Calculated properties

Task: estimate the r2SCAN+rVV10 result for an O atom (in C2H4O2; bonded to H and C; donating an H bond to O) of reacted acetic acid (turned into C3H7O2 (with CH3 from the slab, on Si)) on amorphous SiO2 with 2.1 OSiMe3 and 2.1 OH per nm² (coverage 0.69 per nm²) (remark: one small patch, and a learned potential made the glass; the surface is metastable, as it has a lower form; other products may be lower).
Answer: bond distance R(O–H) 0.97 angstrom, bond distance R(O–C) 1.41 angstrom, donated H-bond length (H···O) 1.94 angstrom and vertical position with respect to the top non-H surface atom prior to adsorption -0.4 angstrom

Q: What does r2SCAN+rVV10 give for a surface O atom (bonded to H and Al, and to Ti of the adsorbate; 0.7 Å below the adsorbate-free surface's top heavy atom) beside intact adsorbed TiBr4 on a-Al2O3 (7.2 OH/nm²) (coverage 0.90 per nm²) (remark: one small patch, and a learned potential made the glass; the surface is metastable, as it has a lower form; partly dissociated, with a bond stretched by over 18%; a bond of the surface opens)?
A: The bond distance R(O–H) is 0.96 angstrom, the bond distance R(O–Al) is 1.82 angstrom and the length of the O-Ti bond to the adsorbed species is 1.97 angstrom.

Task: estimate the r2SCAN+rVV10 result for an O atom (bonded to H and C; donating an H bond to O) of intact adsorbed acetic acid on OH-terminated m-HfO2(-111) (terminal OH: 2.3 nm⁻², bridging OH: 2.3 nm⁻²) (coverage 0.76 per nm²) (remark: at best metastable, as a reacted form is lower).
Answer: bond distance R(O–H) 1.09 angstrom, bond distance R(O–C) 1.28 angstrom, donated H-bond length (H···O) 1.37 angstrom and vertical position with respect to the top non-H surface atom prior to adsorption 1.6 angstrom